Computed values

Zr₃TiTe₈ in R-3m was studied in HSE06+D3(BJ) (remark: doubtful: it includes the strain energy of another functional's geometry), where its heat of formation equals -0.93 eV atom⁻¹. A 2D form of HfSn₂PtSe₈ in Cm (1 layer) was studied in r²SCAN+D3(BJ), where its heat of formation equals -0.61 eV atom⁻¹. Within LDA, Sc₄Hf₃Zr₃Co₄ in P-1 (remark: doubtful: it includes the strain energy of another functional's geometry) is found to have a heat of formation of -0.25 eV atom⁻¹. CdHg₁₁S₁₂ in Pm was studied in MS0 (remark: doubtful: it includes the strain energy of another functional's geometry), where its heat of formation equals -0.18 eV atom⁻¹.